HSE06 on r2SCAN geometries gives an O atom (bonded to 2 Ga; 2.86 Å from the defect) at an O vacancy holding one H (charge +1; as H on metal; the missing O was bonded to 1 In, 1 Ga and 1 Zn; nearest metals Zn at 1.8 Å, In at 2.0 Å, Ga at 2.8 Å, Zn at 3.0 Å and Zn at 3.3 Å) in InGaZnO4 in a low-density amorphous state at 5.24 g/cm³ (remark: such values missed their lab check; a learned potential made the glass; the structure isn't a minimum in HSE06) a ¹⁷O C_Q of 5.13 MHz.